Calculated properties

| Compound | System | Theory | Remark | Result |
|---|---|---|---|---|
| Mg_4 cluster on the clean Ta-terminated θ-TaN(0001) surface | lowest form found, unreacted with the surface | DFT (PBEsol) | the same calculation in r2SCAN+rVV10 missed its lab check | binding energy per atom against isolated adatoms (positive if bound) -0.08 eV; energy to detach one atom as an isolated adatom -0.11 eV; energy per atom relative to the bulk metal -0.61 eV; binding energy per atom against free atoms (positive if bound) 2.33 eV; energy to split into adsorbed clusters of 2 and 2 atoms -0.05 eV |
| a 2-atom Fe cluster on bare rutile TiO2(110) | lowest form found, unreacted with the surface | r2SCAN+rVV10 | this method missed its lab check; depends on the slab's thickness | binding energy per atom against isolated adatoms (positive if bound) 0.29 eV; energy to detach one atom as an isolated adatom 0.59 eV; energy per atom relative to the bulk metal 1.76 eV; binding energy per atom against free atoms (positive if bound) 3.12 eV |